Within DFT (r2SCAN), Ca2Au6Ge3 (P-62m) is found to have a mean atoms-in-molecules (AIM) charge on Ca of 1.48 e, a mean atoms-in-molecules (AIM) charge on Au of -0.60 e and a mean atoms-in-molecules (AIM) charge on Ge of 0.21 e. Within DFT (r2SCAN), tetragonal Fe3Rh12Zn intermetallic (P4/mmm, tetragonal) is found to have a Fe 3d contribution to N(E_F) in states per eV per Fe atom of 0.44, a Rh 4d contribution to N(E_F) in states per eV per Rh atom of 0.83 and a Zn 3d contribution to N(E_F) in states per eV per Zn atom of 0.023. tetragonal Ba2CuO2F2 (I4/mmm, tetragonal) was studied in DFT (r2SCAN), where its ΔE to next VB (same spin) equals 1.09 eV. tetragonal Ag4OF2 (I4/mmm, tetragonal) was studied in DFT (r2SCAN), where its worst-axis ρ_0λ equals 247 ×10⁻¹⁶ Ω m². Within r2SCAN+U+rVV10 shifted to the HSE06 gap, trigonal cesium sodium iron iodide CsNaFe2I8 (P-3, trigonal) is found to have a calculated absorption edge offset above E_g of 0.08 eV, an absorption threshold for vertical transitions at α = 10 μm⁻¹ of 2.54 eV, an α at 589 nm (direct transitions only) of 0.00 per μm and an ideal solar cell efficiency for a 0.5 μm thick absorber with direct absorption only of 13.8 %. Within DFT (r2SCAN), Pt4Ag (I4/mmm) is found to have a real relative permittivity (n² − k²) at 633 nm of -18 and an imaginary relative permittivity (2nk) at 633 nm of 22. tetragonal magnesium iron rhodium boride Mg2FeRh5B2 (P4/mbm, tetragonal) was studied in DFT (r2SCAN) (remark: metallic, and in good metals electrons carry most of the heat), where its Pugh ratio (K/G) equals 2.00, its v_l equals 6.29 km/s, its shear-wave speed c_s equals 3.44 km/s, its Debye-averaged speed of sound equals 3.84 km/s, its characteristic Debye temperature Θ equals 490 K and its minimum lattice thermal conductivity κ_min equals 1.4 W/m·K. Within DFT (r2SCAN), monoclinic calcium platinum oxide Ca2Pt3O8 (C2/m, monoclinic) is found to have an electron occupation of the 5d subshell per platinum atom of 7.6, a Pt 5d-band center vs. VBM (occupied states) of -3.89 eV, an electron occupation of the 2p subshell per oxygen atom of 5.0 and an O 2p-band center vs. VBM (occupied states) of -3.82 eV.